Calculated properties

Task: estimate the PBE+U result for BaSrTiSnO6 (I-4).
Answer: electron band mass 0.48 m_0